{"formula": "HfCuSn", "sg": "P63mc", "xc": "r²SCAN", "shear modulus [GPa]": 65.9, "Young's modulus [GPa]": 166, "Poisson ratio": 0.26, "density [g/cm³]": 10.9, "hydrostatic bulk modulus [GPa]": 113, "universal anisotropy index": 0.16}
{"formula": "MgMn(SeO4)2", "sg": "I-4m2", "xc": "r²SCAN+U", "hole mass (in the ab plane) [m_e]": 6.6, "hole mass (along c) [m_e]": 7.4}
{"formula": "CdS", "sg": "I4/m", "xc": "r²SCAN+rVV10", "mean Bader basin volume (Cd) [Å³]": 21.5, "mean Bader basin volume (S) [Å³]": 31.7}
{"formula": "NbV2C2", "sg": "R-3m", "xc": "r²SCAN", "volume [Å³/atom]": 11.1}
{"formula": "Cr2FeIrN", "sg": "Pmm2", "xc": "r²SCAN", "largest spin moment within a sphere [μB]": 2.78}
{"formula": "Zr4CuZn", "sg": "I422", "xc": "r²SCAN", "permittivity at 633 nm (ε1)": -8.9, "permittivity at 633 nm (ε2)": 20}
{"formula": "SrRhC2", "sg": "Amm2", "xc": "r²SCAN", "interband ε2 (3 eV)": 10, "interband ε2 (5 eV)": 5.5}
{"formula": "Hf2RuZn", "sg": "P4/mmm", "xc": "r²SCAN", "plasma frequency [eV]": 3.17, "rms Fermi velocity [×10⁵ m/s]": 5.03, "resistivity times mean free path [×10⁻¹⁶ Ω m²]": 26.8, "lowest plasma frequency [eV]": 2.94, "highest plasma frequency [eV]": 3.57, "resistivity times mean free path along best axis [×10⁻¹⁶ Ω m²]": 24.2}
{"formula": "KLiPaS3", "sg": "Cmcm", "xc": "r²SCAN shifted to the HSE06 gap", "computed onset above band gap [eV]": 0.05, "onset of direct absorption at 10 per μm [eV]": 4.95, "direct absorption at 589 nm [per μm]": 0.00, "efficiency of an ideal solar cell 0.5 μm thick by direct absorption [%]": 10.4}
{"formula": "TiRh4Zn2Sn", "sg": "P4/mmm", "xc": "r²SCAN", "mean Bader basin volume (Ti) [Å³]": 9.1, "mean Bader basin volume (Rh) [Å³]": 17.3, "mean Bader basin volume (Zn) [Å³]": 11.0, "mean Bader basin volume (Sn) [Å³]": 14.5}
{"formula": "USn2S5", "sg": "C2/c", "xc": "r²SCAN+rVV10", "nearest neighbours (U–S) [Å]": 2.54, "nearest neighbours (Sn–S) [Å]": 2.65}
{"formula": "K2Pb(SeO4)2", "sg": "R-3m", "xc": "r²SCAN", "hole mass (in the ab plane) [m_e]": 2.2, "hole mass (along c) [m_e]": 7.0}
{"formula": "BaPbHgO2I2", "sg": "Cm", "xc": "r²SCAN+rVV10", "electrons per atom (filled shells, Ba 5p)": 5.9, "band centre from the valence band top (filled shells, Ba 5p) [eV]": -11.30, "electrons per atom (filled shells, Pb 6s)": 1.9, "band centre from the valence band top (filled shells, Pb 6s) [eV]": -6.10, "electrons per atom (filled shells, Pb 6p)": 1.1, "band centre from the valence band top (filled shells, Pb 6p) [eV]": -2.55}
{"formula": "Mg2PtAl", "sg": "P63/mmc", "xc": "r²SCAN", "nearest neighbours (Pt–Al) [Å]": 2.51, "nearest neighbours (Mg–Pt) [Å]": 2.86}
{"formula": "Tl2Ru2O7 pyrochlore", "xc": "r²SCAN", "mean Bader basin volume (Tl) [Å³]": 16.3, "mean Bader basin volume (Ru) [Å³]": 10.4, "mean Bader basin volume (O) [Å³]": 11.4}
{"formula": "C15H10BrHgI2N3O", "sg": "P21/m", "xc": "r²SCAN+rVV10", "electrons per atom (filled shells, N 2p)": 3.4, "band centre from the valence band top (filled shells, N 2p) [eV]": -5.16, "electrons per atom (filled shells, H 1s)": 0.7, "band centre from the valence band top (filled shells, H 1s) [eV]": -6.32, "electrons per atom (filled shells, I 5p)": 5.4, "band centre from the valence band top (filled shells, I 5p) [eV]": -1.55}